1. Ti5Cu (Cmmm): GGA-PBEsol energy of formation 0.02 eV per atom
2. CdCuO2 (I-42d): r2SCAN+rVV10 energy of formation -0.82 eV per atom
3. Lu4Te3SeS3 (C2, no. 5): GGA-PBEsol energy of formation -1.60 eV per atom
4. Pb2ZnSeS2 (C2/c): GGA-PBEsol energy of formation -0.49 eV per atom
5. AgNi2Si (I4/mcm, no. 140): r²SCAN energy of formation -0.05 eV per atom
6. strontium gallate (Pnma, no. 62): r²SCAN energy of formation -2.36 eV per atom
7. Zn5S2SeTe2 (R3m, no. 160): LDA (remark: doubtful: it includes the strain energy of another functional's geometry) energy of formation -0.56 eV per atom
8. tin monophosphide (C2/m, no. 12): PET-OMat-S (machine-learned potential) (remark: doubtful: it includes the strain energy of another functional's geometry) energy of formation 0.04 eV per atom